DFT results

According to r2SCAN+SOC, cubic Br6 Cs2 Ge1 (space group Fm3̄m) (remark: doubtful: it includes the strain energy of another functional's geometry) has a formation enthalpy of -1.42 eV/atom.
According to r2SCAN, a (101)-oriented L10 VRh surface (6.5 Å thick) has an electronic DOS in a window of about ±0.2 eV centered on the Fermi energy of 1.131 states/eV per atom.
At the r2SCAN+D3(BJ) level, Bi substituting for Ti in MgTiTa2O8 (space group C2) (1 in 4) shows a total spin moment per cell of 1 Bohr magnetons and a largest atomic spin magnetic moment of 0.162 Bohr magnetons.
At the rev-vdW-DF2 level, Sn substituting for Al in LuIrAl (space group P-62m) (16.7% Sn) shows an electronic DOS in a window of about ±0.4 eV centered on the Fermi energy of 0.602 states/eV per atom.
According to TASK, a (010)-oriented orthorhombic ordered Mg₀.₅Hg₀.₅S surface (space group Pmc2₁) (14.0 Å thick) has a VBM depth below vacuum of 6.52 eV.
According to PBEsol, Ge at the Sn position (Ge_Sn) in cubic Sn1 Ta3 (space group Pm3̄n) (1/8 substitution) has an energy of substitution of -0.42 eV.
At the rVV10 level, trigonal Ga2 Hf6 N1 (space group P3̄m1) shows a cell volume per atom of 18.6 Å^3/atom.
At the HSE06 level, the (100) surface of Li2AgAsS4 (space group I-42m) (13.9 Å film) shows a VBM depth below vacuum of 6.61 eV.
At the LDA level, Sn at the In position (Sn_In) (site 1 of 2) in rhombohedral In3 Te4 (space group R3̄m) (1/12 substitution) (remark: doubtful) shows an electronic DOS in a window of about ±0.4 eV centered on the Fermi energy of 0.265 states/eV per atom.
At the r2SCAN level, Sn at the Ir position (Sn_Ir) in rhombohedral Ca4 Ir1 O6 (space group R3̄c) (1/4 substitution) shows a lattice parameter a of 9.367 Å, a unit cell dimension c of 11.19 Å, an average nearest-neighbor distance at the 6-coordinate dopant site of 2.066 Å and a lattice volume change on a per-atom basis of 1.406 %.
At the PET-OMAD-S (machine-learned potential) level, BaI4 (space group P-1) shows a cell volume per atom of 45.4 Å^3/atom.
At the r2SCAN level, a (110)-oriented tetragonal Al1 Hf2 Pt2 Sb1 surface (space group I4̄2d) (4.4 Å thick) shows a work function φ of 4.15 eV.
At the optB88-vdW level, a (110)-oriented tetragonal Pd1 Rh2 Ru1 surface (space group P4/mmm) (3.8 Å thick) (remark: doubtful: it includes the strain energy of another functional's geometry) shows a γ_surf of 2.55 J m-2.
At the HSE06 level, a neutral Zr-site vacancy (V_Zr) (11-fold site) in rhombohedral Ni3 Sn2 Zr2 (space group R3m) (28-atom cell, μ_i = μ_i(pure element)) (remark: doubtful: it includes the strain energy of another functional's geometry) shows a formation energy of 3.37 eV.
According to HISS, a (112̄0)-oriented trigonal Bi1 Ge1 Na1 Te3 surface (space group P3m1) (4.3 Å thick) has a calculated direct gap E_g,dir of 2.156 eV.
At the PET-OMat-S (machine-learned potential) level, Sc at the Y position (Sc_Y) in orthorhombic Co3 Ge4 Y2 Zn1 (space group C222) (1/6 substitution) shows an energy of substitution of 0.59 eV.